Q: What does r2SCAN give for FeMo5Ta6 [Immm, no. 71]?
A: The Ta–Mo nearest-neighbor distance is 2.74 Å and the Ta–Fe nearest-neighbor distance is 2.75 Å.

Task: estimate the r2SCAN result for AgAl [P21/m].
Answer: Ag–Al nearest-neighbor distance 2.66 Å

Q: What does r2SCAN+rVV10 give for ZnH2SBr2 [Cmc21, no. 36]?
A: The H–S nearest-neighbor distance is 1.39 Å, the H–Br nearest-neighbor distance is 2.29 Å and the Zn–Br nearest-neighbor distance is 2.31 Å.

Q: What does r2SCAN give for Zn6Au4La [P-6m2, no. 187]?
A: The Au–Zn nearest-neighbor distance is 2.58 Å and the La–Au nearest-neighbor distance is 3.29 Å.

Task: estimate the r2SCAN result for Ag2IrMg8 [Immm, no. 71].
Answer: Mg–Ir nearest-neighbor distance 2.77 Å, minimum Mg–Mg interatomic distance 2.81 Å and Mg–Ag nearest-neighbor distance 2.82 Å

Task: estimate the r2SCAN+rVV10 result for GaAg2SbSe4 [I-4, no. 82].
Answer: Ga–Se nearest-neighbor distance 2.41 Å, Ag–Se nearest-neighbor distance 2.63 Å and Sb–Se nearest-neighbor distance 2.77 Å

Task: estimate the r2SCAN+U result for ULi2O3 [Cmmm, no. 65].
Answer: Li–O nearest-neighbor distance 1.88 Å and U–O nearest-neighbor distance 2.24 Å

Q: What does r2SCAN+rVV10 give for SrAs [Pbca]?
A: The minimum As–As interatomic distance is 2.50 Å and the Sr–As nearest-neighbor distance is 3.10 Å.

Task: estimate the r2SCAN+rVV10 result for ordered W0.5Mo0.5SeS [P-6m2, no. 187].
Answer: W–S nearest-neighbor distance 2.42 Å and Mo–Se nearest-neighbor distance 2.51 Å

Q: What does r2SCAN give for Mg3Pd2Ga9 [Immm]?
A: The minimum Ga–Ga interatomic distance is 2.51 Å, the Pd–Ga nearest-neighbor distance is 2.63 Å, the Mg–Pd nearest-neighbor distance is 2.87 Å and the Mg–Ga nearest-neighbor distance is 2.98 Å.

Q: What does r2SCAN+rVV10 give for Gd2TeI2 [R-3m, no. 166]?
A: The Gd–Te nearest-neighbor distance is 3.02 Å and the Gd–I nearest-neighbor distance is 3.17 Å.

Task: estimate the r2SCAN+U result for PtCoF6 [R-3, no. 148].
Answer: Pt–F nearest-neighbor distance 1.95 Å and Co–F nearest-neighbor distance 2.02 Å

Q: What does r2SCAN give for Na6BrCl5 [C2/m, no. 12]?
A: The Na–Cl nearest-neighbor distance is 2.77 Å and the Na–Br nearest-neighbor distance is 2.90 Å.

Task: estimate the r2SCAN result for Co2BaGeAs [I4mm, no. 107].
Answer: Co–As nearest-neighbor distance 2.31 Å, Co–Ge nearest-neighbor distance 2.33 Å and Ba–As nearest-neighbor distance 3.41 Å

Task: estimate the r2SCAN+rVV10 result for UPbRb2Se4 [P2/m, no. 10].
Answer: U–Se nearest-neighbor distance 2.80 Å, Pb–Se nearest-neighbor distance 3.06 Å and Rb–Se nearest-neighbor distance 3.34 Å

Q: What does r2SCAN give for TaInCoS3 [P21/m, no. 11]?
A: The Co–S nearest-neighbor distance is 2.25 Å, the Ta–S nearest-neighbor distance is 2.39 Å and the In–S nearest-neighbor distance is 2.96 Å.

Q: What does r2SCAN give for Sc4RuPd3 [P4/mmm]?
A: The Sc–Ru nearest-neighbor distance is 2.77 Å and the Sc–Pd nearest-neighbor distance is 2.83 Å.

Task: estimate the r2SCAN result for In2Pd4LaCa [P-6m2, no. 187].
Answer: Pd–In nearest-neighbor distance 2.75 Å, Ca–Pd nearest-neighbor distance 3.00 Å and La–Pd nearest-neighbor distance 3.04 Å

Q: What does r2SCAN+rVV10 give for TmPr2Cs3S6 [C2/m, no. 12]?
A: The Tm–S nearest-neighbor distance is 2.74 Å, the Pr–S nearest-neighbor distance is 2.88 Å and the Cs–S nearest-neighbor distance is 3.45 Å.

Q: What does r2SCAN+U give for Fe4Cu3YbO12 [Im-3, no. 204]?
A: The Cu–O nearest-neighbor distance is 1.87 Å, the Fe–O nearest-neighbor distance is 1.99 Å and the Yb–O nearest-neighbor distance is 2.57 Å.

Task: estimate the r2SCAN result for Al2ZnLa [Pnma, no. 62].
Answer: Zn–Al nearest-neighbor distance 2.49 Å and La–Zn nearest-neighbor distance 3.24 Å

Task: estimate the r2SCAN result for Rh3Ge [I4/mcm, no. 140].
Answer: Rh–Ge nearest-neighbor distance 2.47 Å

Task: estimate the r2SCAN+rVV10 result for Mg(NO3)2 [P-3m1].
Answer: N–O nearest-neighbor distance 1.24 Å and Mg–O nearest-neighbor distance 2.04 Å

Task: estimate the r2SCAN result for Mg2Ag5Ga5 [C2/m].
Answer: Ag–Ga nearest-neighbor distance 2.83 Å and Mg–Ag nearest-neighbor distance 2.87 Å